[r2SCAN meta-GGA] HfZrO4 (No. 7), Sc_Hf-Sr_Hf pair, ordered alloy structure: metastable E(1-/2-) - E_VBM = 0.82 eV, metastable E(2-/3-) - E_VBM = 0.72 eV
[r2SCAN meta-GGA] KSbO3-type La3Ir3O11, isolated Sb solute atom (remark: it replaces Ir): enthalpy of solution at saturation = 0.39 eV, volume change of the host lattice = 3.0 Å³ per solute atom
[r2SCAN meta-GGA] Co3S4 (No. 227), (3 1 1) face, outermost layer Co, subsurface 3 S and, on the other side, outermost layer 3 S, subsurface S: average surface energy = 1.09 J/m², mean direction-averaged surface stress (tensile positive) = 0.1 N/m
[r2SCAN meta-GGA] Sc4Bi2O (No. 139), (1 0 1) face, outermost layer Bi, subsurface Sc: workfunction = 4.0 eV
[r2SCAN with HSE06 band edges] ZnBe3Se4 (No. 215), Se_Zn defect (remark: further charges may be stable): E(2+/1+) - E_VBM = 0.45 eV, E_CBM - E(2+/1+) = 3.11 eV, E(1+/0) - E_VBM = 1.05 eV, E_CBM - E(1+/0) = 2.51 eV, E(0/2-) - E_VBM = 2.25 eV, E_CBM - E(0/2-) = 1.31 eV
[r2SCAN with HSE06 band edges] Ba7Zr(BO3)6 (No. 148), Be_B defect: E(1+/0) - E_VBM = 0.47 eV, E_CBM - E(1+/0) = 5.27 eV, E(0/1-) - E_VBM = 1.33 eV, E_CBM - E(0/1-) = 4.41 eV
[HSE06 hybrid DFT] SbSe2 (No. 12), H_i defect: E(1+/1-) - E_VBM = 0.66 eV, E_CBM - E(1+/1-) = 0.55 eV
[r2SCAN meta-GGA] pyromorphite (Pb5(PO4)3Cl), (10-12) face, outermost layer O (out of Pb2O), subsurface a half layer of Pb2O2, O, a half layer of Pb2P2O2, a half layer of Pb2O2, 2 Pb (out of Pb2O) and O: outward relaxation of surface O atoms relative to the slab center = -0.13 Å
[r2SCAN with HSE06 band edges] NaAlSiO4 (No. 29), Al_Na defect, on the 4a site, fractional coordinates 0.02, 0.05, 0 (remark: further charges may be stable): unpaired electron number in the q = +2 state = 0.00, unpaired electron number in the q = +1 state = 1, unpaired electron number in the q = 0 state = 0.00
[r2SCAN meta-GGA] VRuAs (No. 216), (1 1 0) face, outermost layer VRuAs, subsurface VRuAs: average surface stress (fxx + fyy)/2 (positive in tension) = 2.7 N/m
[r2SCAN with HSE06 band edges] Sr2O(CN2) (R-3m), Li on Sr's site, in the growth that favours it most (remark: further charges may be stable): E_form (EF at midgap) = 1.06 eV
[r2SCAN with HSE06 band edges] LiCa7Ge3H3 (Pnma), Li on Ca's site, site 8d at 0.18 0.12 0.55, in the growth that favours it most (remark: further charges may be stable): formation energy (charge -1, Fermi level at VBM) = 0.82 eV
[r2SCAN meta-GGA] Au0.492Ag0.508 (No. 225), statistically disordered mixed crystal: formation energy = -0.1 eV per atom
[r2SCAN+rVV10 with HSE06 band edges] paralaurionite (Pb(OH)Cl), V_O defect, at the defect's most favorable μ limit (remark: further charges may be stable): E_form (EF at midgap) = 1.72 eV
[r2SCAN+U] NiTi0.5Mn0.5O3 (No. 148), statistically disordered mixed crystal: V/N = 10 A^3/atom
[r2SCAN meta-GGA] wurtzite ZnO, silver interstitial migration, +1 charge state (remark: this method missed its lab check): diffusion barrier in the (0 0 1) plane = 0.41 eV
[r2SCAN+U] Ba3CrO5 (No. 140): calculated bandgap = 1.8 eV
[r2SCAN with HSE06 band edges] CdBeS2 (No. 122), Li_Be defect, at the defect's most favorable μ limit: E_form (EF at midgap) = 0.10 eV
[r2SCAN meta-GGA] Zr2CN (No. 123), (1 1 0) face, outermost layer Zr2CN, subsurface Zr2CN: surface energy = 1.6 J/m²
[r2SCAN+U] SrV4O9 (P4/n), (001) surface, ending in Sr over 4 O and 4 V: depth of empty surface states below the conduction band minimum = 0.36 eV, average surface stress (fxx + fyy)/2 (positive in tension) = 0.1 N/m
[r2SCAN meta-GGA] orthorhombic MnAl6, (1 1 0) face, outermost layer Al, subsurface 2 Al: surface energy = 1.3 J/m²
[r2SCAN+rVV10] Mn2TaSe6 (No. 12), (2 0 -1) face, outermost layer 2 Se, subsurface Se: outward relaxation of surface Se atoms relative to the slab center = 0.02 Å
[r2SCAN meta-GGA] Na2Pd(NO3)4 (No. 14), (0 0 1) face, outermost layer a half layer of O, subsurface O, N, O, a half layer of O and Na, from the bulk band edges: ionization potential (IP) = 7.4 eV
[r2SCAN with HSE06 band edges] K6Si2O7 (P21/c), Cl on O's site, site 4e at 0.43 0.66 0.63: E(1+/0) - E_VBM = 4.09 eV, E_CBM - E(1+/0) = 1.16 eV, E(0/1-) - E_VBM = 4.38 eV, E_CBM - E(0/1-) = 0.87 eV